First-principles data

Formula; Space group; Case; Theory; Remark; Theoretical band gap Eg [eV]; measured
Ir6Pt; C2/m; -; DFT-PBEsol; -; 0.0; -
In1 S6 Y3; Cmc2_1, #36; uniaxial [100] strain of -0.75%; LAK; -; 2.7; -
B2 Ti2 W1; P4/mbm, #127; -; hybrid DFT (HSE06); -; 0.0; -
O2 Se1; Pmc2_1, #26; under biaxial strain of +2% in the (010) plane, other dimensions fixed; rev-vdW-DF2; doubtful: it relaxed to a cell whose proportions differ from the given one's by over 8%; 3.3; -
Ba1 Hg4 La2; Immm, #71; cell parameters taken from BaSr2Hg4; DFT (r2SCAN); -; 0.0; -
Cd3 Se5 Sn3 Te1; P3m1, #156; -; M06-SX; -; 0.2; -
Au1 K3 Sn4; Pmmn, #59; pressurized to 2 GPa; hybrid DFT (HSE06); -; 0.8; -
MgCd3Se3Te; Pmm2; +1% biaxial strain in the (001) plane; DFT-PBEsol; -; 0.0; -
C7H5NS5; P-1, #2; uniaxial [100] strain of -0.5%; HISS; -; 2.0; -
Ir1 Ni3 Y4; I4/mmm, #139; -; hybrid DFT (HSE06); -; 0.0; -
Ba6 Mo1 O12 W1; R-3, #148; -1% (10-10) biaxial strain; hybrid DFT (HSE06); -; 4.0; -
C1 Cl3 F3 Ge1; C2/m, #12; uniaxial [100] strain of +3%, laterally clamped; GW (G0W0@r2SCAN); doubtful: the step to a band edge, which was taken from another method's bands, may not hold here; 8.9; -
In2 O4 Sr1; C2/m, #12; -; r2SCAN0; -; 3.2; In2 O4 Sr1 (tunnel structure, Pnma): band gap 3.6 eV
Pb1 Se1 Sn1 Te1; Pmmm, #47; pressurized to 2 GPa; WC; -; 0.0; -
PbTi2SnO6; Amm2; -; hybrid DFT (HSE06); -; 2.6; -
H6 Li2 Pt1; Fm-3m, #225; uniaxial [110] strain of +2%, laterally clamped; vdW-DF-C09; -; 2.6; -
In1 K1 S2; Pna2_1, #33; -; revPBE0; -; 3.9; -
F3 Ge3 O4 Sb1; P1, #1; cell parameters taken from Ge3PO4F3; GW (G0W0@HSE06); -; 4.7; -
S1 Te1 V1; I2_12_12_1, #24; -; DFT (r2SCAN); -; 0.0; -
Ba4 Bi3 Li1 O12; Im-3m, #229; uniaxial [111] strain of +2%, laterally clamped; B3PW91; -; 2.3; -
InTe2; P-3m1; +0.5% biaxial strain in the (10-10) plane; DFT (r2SCAN); -; 0.0; -
Mg2 O6 Si1 Zr1; R3, #146; -; hybrid DFT (HSE06); -; 6.4; -
S1 Te5 Zn6; I222, #23; -; DFT-PBEsol; -; 0.5; -
NiCu; Pm-3m; on the lattice of IrCu; hybrid DFT (HSE06); -; 0.0; -